Simulation summary

With r2SCAN, we obtain for LiAlMo2O8 (C2) a density of 2.13 g/cm³, an energy above competing phases of 52 meV/atom and a cohesive energy of 5.63 eV/atom. In experiments on LiAlMo2O8 (P-1), the density is 3.81 g/cm³ (single crystal, X-ray density, X-ray diffraction).
Calculations on CsBrClF (Cm) with r2SCAN yield a density of 3.71 g/cm³, an energy above competing phases of 22 meV/atom and a cohesive energy of 2.61 eV/atom.
Calculations on Mg3CdTa2O9 (P3c1) with r2SCAN yield a density of 6.74 g/cm³, an energy above competing phases of 9 meV/atom and a cohesive energy of 6.04 eV/atom.
With r2SCAN, we obtain for CsBaRhH6 (F-43m) a density of 4.29 g/cm³, an energy above competing phases of 7 meV/atom and a cohesive energy of 2.98 eV/atom.
Calculations on CuPaCl6 (P-31m) (ISPIN = 1) with r2SCAN yield a density of 3.64 g/cm³ and a cohesive energy of 3.98 eV/atom.
Calculations on SrLa2Ta2N6 (I4/mmm) with r2SCAN yield a density of 7.95 g/cm³, an energy above competing phases of -9 meV/atom and a cohesive energy of 6.46 eV/atom.
Calculations on B2SeS (R3m) with r2SCAN+rVV10 yield a density of 3.68 g/cm³, an energy above competing phases of 38 meV/atom and a cohesive energy of 4.92 eV/atom.
With r2SCAN, we obtain for RbSeO2F (P31) (ISPIN = 1) a density of 3.96 g/cm³ and a cohesive energy of 3.63 eV/atom.